First-principles data

ωB97X-D3(BJ) gives the gas-phase reaction MoO2Br2 + cyclo[CH2SiH2CH2SiH2] → MoO2(CH2SiH2CH2SiH2Br)Br (second reactant: a molecular model of a carbosilane ring of two Si; surface modeled: a low-k organosilicate) a distance between the Mo and Br atoms of the reacting bond in the first reactant of 2.38 Å, a Mo-Br Mayer BO (reacting bond, reactant 1) of 1.03, a Hirshfeld charge q_Mo in reactant 1 of 0.83 e, a r(Si-C) for the reacting bond of reactant 2 of 1.89 Å, a Si–C Mayer bond order in the second reactant (reacting bond) of 1.03 and a q_Hirshfeld(Si) at the reaction site in reactant 2 of 0.34 e.

ωB97X-D3(BJ) predicts that the gas-phase reaction MoO2Br2 + Si(NH2)3 → MoO2Br + SiBr(NH2)3 (second reactant: a molecular model of a K centre, which is a threefold Si with an unpaired electron; surface modeled: silicon nitride) has a distance between the Mo and Br atoms of the reacting bond in the first reactant of 2.38 Å, a Mo-Br Mayer BO (reacting bond, reactant 1) of 1.03 and a Hirshfeld charge q_Mo in reactant 1 of 0.83 e.